* triclinic C$_{18}$H$_{16}$CuNa$_2$O$_{16}$ [P$\bar{1}$, no. 2]: r²SCAN+rVV10 modulus of the copper nuclear quadrupole coupling e²Qq/h 30.9 MHz, highest zero-field quadrupole resonance frequency of the Cu nuclei 15.5 MHz
* triclinic C$_{28}$H$_{26}$N$_2$Te$_2$ [P$\bar{1}$, no. 2]: r²SCAN+rVV10 electron effective mass at 16° from the a axis 1.5 m₀, electron effective mass at 19° from the normal to the ac plane 2.7 m₀
* tetragonal Ni-Rh-Cu compound NiRhCu$_4$ [P4/mmm, no. 123]: DFT (r2SCAN) imaginary part of the dielectric constant due to interband transitions at 0.5 eV 93, imaginary part of the dielectric constant due to interband transitions at 0.75 eV 49, imaginary part of the dielectric constant due to interband transitions at 1 eV 37, imaginary part of the dielectric constant due to interband transitions at 1.25 eV 30, imaginary part of the dielectric constant due to interband transitions at 1.5 eV 27, imaginary part of the dielectric constant due to interband transitions at 2 eV 18
* tetragonal Sc-Pd-Pt compound Sc$_4$Pd$_5$Pt$_4$ [I4/m, no. 87]: DFT (r2SCAN) bare intraband plasma frequency ħω_p 3.39 eV, lowest volume plasmon energy E$_p$ 10.99 eV, solar absorptance of an opaque sample 44 %, VLT (10 nm film) 23 %, bandwidth of hyperbolic dispersion 0.00 eV, average interband ε₂ between 800 and 2500 nm 32
* rhombohedral La$_4$ON$_2$ [R$\bar{3}$m, no. 166]: r²SCAN+rVV10 EFG tensor eigenvalue V$_{zz}$ for O -0.50 ×10²¹ V/m², asymmetry parameter of the electric field gradient at O 0.00, modulus of the oxygen nuclear quadrupole coupling e²Qq/h 0.307 MHz, highest zero-field quadrupole resonance frequency of the O nuclei 0.092 MHz, EFG tensor eigenvalue V$_{zz}$ for N 0.29 ×10²¹ V/m², asymmetry parameter of the electric field gradient at N 0.00
* tetragonal Sb$_2$O(SO$_4$)$_2$ [P4$_1$2$_1$2, no. 92]: DFT (r2SCAN) 2p orbital population per O atom (occupied states) 4.9, VBM-referenced center of mass of the occupied O 2p partial DOS -3.17 eV
* hexagonal Ba$_3$(BO$_3$)As [P6$_3$/mmc, no. 194]: GW (G0W0 from r²SCAN) calculated E$_g$^dir 3.03 eV, spectral weight of the quasiparticle peak at the VBM 0.77, Z$_{CBM}$ 0.81, calculated E$_{gap}$ with SO coupling 2.96 eV, calculated smallest same-k valence-to-conduction gap with SOC 3.02 eV
* trigonal lanthanum magnesium arsenide LaMg$_2$As$_2$ [P$\bar{3}$m1, no. 164]: DFT (r2SCAN) B$_0$ 66 GPa